hybrid DFT (HSE06) gives Li4SiO4 (Cmcm) a theoretical band gap Eg of 7.35 eV.
hybrid DFT (HSE06) predicts that Ac2BiAs (Fd-3m) has a theoretical band gap Eg of 0.00 eV.
DD-r2SCANH with spin-orbit coupling predicts that LuOCl (Amm2) has a theoretical band gap Eg of 7.31 eV.
DFT (PBE) predicts that TlCuThSe3 (Cmcm) has a theoretical band gap Eg of 1.79 eV.
DFT (r2SCAN) predicts that Mn3ZnGa (I4mm) has a theoretical band gap Eg of 0.00 eV.
hybrid DFT (HSE06) gives FeScF6 (R-3) a theoretical band gap Eg of 5.61 eV.
HSEsol predicts that Y4OsBrCl3 (P-1) has a theoretical band gap Eg of 1.20 eV.
hybrid DFT (HSE06) gives BaPtCl6 (F-43m) a theoretical band gap Eg of 3.01 eV.
hybrid DFT (HSE06) predicts that Rb2MgSiS4 (F222) has a theoretical band gap Eg of 4.25 eV.
hybrid DFT (HSE06) predicts that SrLaF4 (P4/mmm) has a theoretical band gap Eg of 0.00 eV.
DFT (PBE) predicts that Ta3MnFe2 (P-3m1) has a theoretical band gap Eg of 0.00 eV.
r2SCAN+U gives NaFeMo2O8 (C2/c) a theoretical band gap Eg of 2.81 eV.
hybrid DFT (HSE06) predicts that Rb2PtAl2S5 (Imm2) has a theoretical band gap Eg of 2.75 eV.
G0W0 with spin-orbit coupling predicts that Pb2MgF6 (I4/mmm) has a theoretical band gap Eg of 7.14 eV.
hybrid DFT (HSE06) gives NbSI (F-43m) a theoretical band gap Eg of 1.10 eV.
r2SCAN+D4 gives (C4N2Cl4)(Cl2) (P2/m) a theoretical band gap Eg of 2.42 eV.